Computed values

Within HSE06 hybrid DFT, the (F_O + Al_Hf) complex in ordered Hf0.5Zr0.5O2 [Pc, monoclinic] (alloy with ordered site occupancies, energetically preferred defect structure taken separately for each charge) (remark: the supercell may bias an open shell's anisotropy; a charge isn't stable at this strain; not checked against measurements) is found to have a Fermi level above EV at which the stable charge state changes between -1 and -2, with -2% biaxial strain in the (001) plane of 5.365 eV. Within RPBE, a symmetric Σ51 (117) [1-10] tilt boundary in fcc silver (remark: the same calculation in r2SCAN missed its lab check) is found to have a grain boundary energy of 0.350 J m⁻².